{"formula": "MnSeS", "sg": "R3m", "xc": "r²SCAN+rVV10", "1D u_rms(Mn) at 0 K [Å]": 0.043, "1D u_rms(Se) at 0 K [Å]": 0.042, "1D u_rms(S) at 0 K [Å]": 0.050}